Computed values

According to B1WC, monoclinic Sb₄Te₂Se (No. 12) (remark: doubtful) has a calculated largest spacing between adjacent energy levels near the Fermi level of 0.264 eV and a calculated energy separation between the highest filled and lowest empty states of 0.264 eV.